Calculated properties

With r2SCAN, we obtain for an O vacancy near the interface of Al2O3 on GaN(0001) (0.8 Å into the amorphous Al2O3 from interface 1, the Ga face, (0001), of GaN against Al2O3, at a site bonded to 2 Al + 1 Ga) (remark: one site in one model; a metastable level in HSE06; a lower structure may be missing; the same calculation in HSE06 missed its lab check) a (+2/+1) charge transition level above the VBM of GaN of 1.62 eV.
With rev-vdW-DF2, we obtain for SiHI adsorbed on the (110) facet of Mo3Si with Si as the terminating layer a shortest Si-Si bond length at the adsorbate/surface interface of 2.37 Å, a shortest Si–Mo bond length between adsorbate and surface of 2.46 Å, a shortest I–Mo bond length between adsorbate and surface of 2.98 Å, a r(Si–H) within the adsorbate of 1.50 Å and a r(Si–I) within the adsorbate of 2.65 Å.
With ωB97M-V/C-PCM//B3LYP-D4, we obtain for the reaction in water with HF and Ge(OH)3(OGe(OH)3) as reactants and GeF(OH)3 and Ge(OH)4 as products (undissociated species, c = 1 mol/L, pure H2O as implicit solvent only) (remark: checked against only a few measurements) a ΔG_rxn at 25 °C of -22.6 kJ mol⁻¹.
With HSE06 on r²SCAN+rVV10 geometries, we obtain for a 3-layer stack of H-MoTe2 in AbA BaB AbA stacking (sites lettered from the bottom, anions in capitals) (remark: not checked against measurements) a calculated Eg of 1.36 eV.
With HSE06, we obtain for interstitial hydrogen near the HfO2/Si(001) heterointerface (0.3 Å into the Si from interface 1, the upper (001) face of Si against HfO2, bonded to 1 O at charge +1, bonded to 2 Hf at charge -1) (remark: one site in one model; its depth differs with its charge) a total spin magnetization in charge state -1 of 0.00 μB, a distance from the H atom to its nearest bonded neighbor, Hf, in the -1 charge state of 2.018 Å and an atomic charge of H in the intrinsic atomic orbital basis, charge state -1 of -0.33 e.
With r²SCAN on PBEsol geometries, we obtain for randomly placed Ni vacancies in NiSi (Pnma) (3.1 per 100 lattice sites, or 6% of the Ni sites) a density of states at the Fermi level of 0.25 states/(eV atom).
With PBE0-D3(BJ)/SMD//B3LYP-D4 with no outer waters, we obtain for the aqueous conversion of [Ti(OH)4(H2O)]⁻ (trigonal bipyramidal, doublet) to [Ti(OH)4]⁻ (tetrahedral, doublet) (stoichiometry completed with H₂O(l)) (remark: not checked against measurements) a standard free energy change ΔG° at 25 °C of -3.3 kJ mol⁻¹.
Calculations on an O atom (bonded to 1 In, 1 Ga and 1 Zn; 3.89 Å from the defect) at an O vacancy (charge 0; the missing O was bonded to 2 Ga and 2 Zn; nearest metals Ga at 1.5 Å, Ga at 1.6 Å, Zn at 2.5 Å, Zn at 3.3 Å and Zn at 3.6 Å) in low-density a-InGaZnO4 (ρ = 5.24 g/cm³) with LAK on r²SCAN geometries (remark: such values missed their lab check; a learned potential made the glass) yield a ¹⁷O quadrupole coupling constant (C_Q) of 3.68 MHz.
With transition-state theory on rev-vdW-DF2//r²SCAN+rVV10, we obtain for the reaction RuO4 → RuO3* + O* at a full inhibitor layer of diethyl sulfide (bound by Et2S → C4H9S* + ½ H2; 2.7 per nm²), less one molecule per cell, on bare copper(111) (1.48 nm² surface unit cell, gas-phase pressure of 10 Pa) (remark: not checked against measurements; its electronic state is in doubt; the product can fall back, so it assumes a further step that takes 1 s; with estimated vibrations) a lg(r_net / s⁻¹) per site, competing pathways excluded, T = 150 °C of -6.2, a lg(r_net / s⁻¹) per site, competing pathways excluded, T = 250 °C of -4.8 and a lg(r_net / s⁻¹) per site, competing pathways excluded, T = 350 °C of -3.9.
With DLPNO-CCSD(T)/CBS//B3LYP-D4 plus ωB97M-V/SMD solvation, we obtain for HF-induced Si–Si bond scission in the silicon model cluster Si(SiH3)(OH)F–SiH3 in the aqueous phase (microsolvated by 3 extra waters, 1 mol/L etchant, associative route, not the most favorable path found) (remark: this method missed its lab check) a maximum Gibbs energy rise from the reactants or any minimum to a later transition state at 25 °C of 87.1 kJ mol⁻¹.
With ωB97X-D3(BJ), we obtain for gaseous SiH (name: silylidyne radical) a Hirshfeld atomic charge of Si of 0.11 e, a Hirshfeld atomic charge of H of -0.11 e, a Hirshfeld spin population on the Si atom of 0.96 and a Hirshfeld spin population on the H atom of 0.04.
With r²SCAN on r²SCAN+rVV10 geometries, we obtain for one CO molecule in ordinary-density a-SiO2 constructed with a bond-switching algorithm (diffusion bottleneck of a single cell, in an Si7O7 ring, centered 2.36 Å from the closest atom of the guest-free glass, closest contact d(C–O) = 2.57 Å) (remark: not checked against measurements; the glass is a bond-switching model) an energy barrier for permeation from the gas phase to the highest saddle point on the most favourable path through the glass of 0.65 eV and a bottleneck energy of the easiest diffusion path through the glass, relative to the most stable site of 0.71 eV.